At the DFT (PBE) level, AuCuSn₈ in C222 (ε_[100] = +1%, uniaxial) (remark: doubtful) shows a N(E) within ~0.2 eV of EF of 0.451 states/eV per atom.